Simulation summary

Within r²SCAN+U, the (0001) surface plane of trigonal MnPtTeO6 in P-31c (terminated by a half-occupied layer of Mn, with 3 O beneath) is found to have a computed gap at face of 2.26 eV.